Computed values

TaPt8 (I4/mmm), (110) face, t_film = 17.7 Å | BEEF-vdW | density of states within about 0.2 eV of the Fermi level: 0.962 states/eV per atom